Simulation summary

## alpha-Al2O3 (R-3c), C on O's site, charge -1, spin 1/2, about C2 symmetry, nucleus: Al with 1 C at 1.88 Å and 5 O at 1.88 to 2.06 Å, 1.88 Å from the atom with the most spin, mean of 2 alike
HSE06 hybrid DFT results
²⁷Al quadrupolar coupling constant: -15.8 MHz
asymmetry parameter of the electric-field-gradient (EFG) tensor: 0.18
local spin population from Voronoi analysis: 0.018 electrons
net s-electron spin within the atom's projector augmented-wave sphere: -0.001 electrons
Np↑ − Np↓ in the atom's PAW sphere: 0.002 electrons
Nd↑ − Nd↓ in the atom's PAW sphere: 0.005 electrons

## wurtzite AlN (P63mc), B on Al's site next to a vacancy of Al, charge 0, spin 3/2, about C1 symmetry, nucleus: Al with 4 N at 1.86 to 1.91 Å, 5.28 Å from the atom with the most spin
DD-PBE0 on HSE06 geometries results
remark: the sign means little, as η is near 1
²⁷Al quadrupolar coupling constant: -2.74 MHz